Simulation summary

anti-ReO3 Cu$_{3}$N, Cr$_{Cu}$ center, 8.33% Cr
functional: HSEsol
remark: doubtful: differences from other cells or methods may come from unequal k-meshes, smearings or other settings
max. atomic spin moment m$_{s}$: 3.979 μB

tetragonal ReZr$_{14}$Te$_{12}$ (space group I4/m)
functional: DFT-PBEsol
density of states N(E) averaged over approximately E$_{F}$ ± 0.4 eV: 0.582 states/eV per atom

hexagonal Al$_{3}$AgTa$_{2}$ (space group P6$_{3}$/mmc), Al$_{Ag}^{0}$ center, 36-atom cell
functional: r2SCAN-L
density of states N(E) averaged over approximately E$_{F}$ ± 0.4 eV: 0.291 states/eV per atom

(11$\bar{2}$0) hexagonal TiAlSiN surface (space group P6$_{3}$mc), 4.2 Å film
functional: DFT-r2SCAN
remark: doubtful: the cells may differ in a second way, such as a distortion that only some of them made, so their differences needn't come from the stated change
mean NN distance: 2.057 Å
shortest interatomic distance: 1.766 Å

K2ZnSi2O6 (space group C2221), S substituting for O (site 4 of 4), 1 in 24
functional: r2SCAN-L
remark: doubtful: it includes the strain energy of another functional's geometry
substitutional energy: 2.64 eV

hexagonal RuY$_{3}$Mg$_{7}$ (space group P6$_{3}$/mmc), La$_{Y}$ center, 1 in 12
functional: DFT-PBEsol
density of states N(E) averaged over approximately E$_{F}$ ± 0.4 eV: 0.663 states/eV per atom

SrAuAs (space group P-6m2), (11-20) surface, 8.8 Å film
functional: MS-B86bl
VBM depth below vacuum: 3.21 eV

monoclinic PbSr$_{2}$Ba$_{2}$GeS$_{8}$ (space group Pm)
functional: DFT-HSE06
remark: doubtful: it includes the strain energy of another functional's geometry
mixing energy relative to BaSrGeS$_{4}$ and BaSrPbS$_{4}$ in the P21/m structure: 9.700 meV/atom

AlW, slab cut parallel to the (001) plane, about 11 Å thick
functional: DFT-PBEsol
WF: 4.12 eV

cubic AuNi$_{4}$Ho (space group F$\bar{4}$3m)
functional: DFT-PBEsol
max. atomic spin moment m$_{s}$: 3.785 μB

(110) tetragonal AlFe$_{2}$W surface (space group P4/mmm), 16.1 Å film
functional: DFT-HSE06
density of states N(E) averaged over approximately E$_{F}$ ± 0.2 eV: 0.270 states/eV per atom

triclinic MoW$_{3}$V$_{3}$ (space group P$\bar{1}$), Fe$_{Mo}$ center, 1 in 4
functional: MACE-MPA-0 (machine-learned potential)
substitutional energy: 0.46 eV